Simulation summary

r²SCAN gives IrRhLa2Ge2 [Pmc21] a DOS at E_F with SOC of 0.52 per eV per atom.

r2SCAN+rVV10 predicts that Rb2TlNpSe4 [P2/m] has a DOS at E_F with SOC of 0.30 per eV per atom.

r2SCAN+rVV10 predicts that PaRbTe2 [R-3m] has a DOS at E_F with SOC of 0.48 per eV per atom.

r²SCAN gives InPt4Ni3 [Pmma] a DOS at E_F with SOC of 0.73 per eV per atom.

r²SCAN gives RhFeSb6 [C2/m] a DOS at E_F with SOC of 0.05 per eV per atom.

r²SCAN gives InPt2Sr [Pmma] a DOS at E_F with SOC of 0.48 per eV per atom.

r²SCAN predicts that ZnAu4Y2 [C2/m] has a DOS at E_F with SOC of 0.44 per eV per atom.

r2SCAN+rVV10 gives hafnium(III) chloride [P63/mcm] a DOS at E_F with SOC of 0.16 per eV per atom and a cohesive energy per atom with spin-orbit coupling (SOC) of 4.57 eV atom⁻¹.

r²SCAN predicts that Mo2Hf [I4/mmm] has a DOS at E_F with SOC of 0.63 per eV per atom.

r²SCAN gives Au2Zn2Al [Cmc21] a DOS at E_F with SOC of 0.19 per eV per atom.

r²SCAN gives ordered Hf0.25Zr0.75P [P3m1] a DOS at E_F with SOC of 0.30 per eV per atom and a cohesive energy per atom with spin-orbit coupling (SOC) of 6.07 eV atom⁻¹.

r²SCAN gives Au3PdSc4 [Pmmm] a DOS at E_F with SOC of 0.62 per eV per atom.